DFT results

α-gallium nitride, F-on-N substitution next to a H interstitial, charge state +1 by r²SCAN → Bader charge of one Ga atom 1.9 Å from the defect center 1.56 e, Bader charge of one Ga atom 2.1 Å from the defect center 1.52 e, mean Bader charge per atom for 2 Ga atoms lying 2.4 Å from the defect center 1.67 e, mean Bader charge per atom for 2 N atoms lying 3.0 Å from the defect center -1.60 e, mean Bader charge per atom for 3 N atoms lying 3.1 Å from the defect center -1.60 e, Bader charge of one Ga atom 3.1 Å from the defect center 1.63 e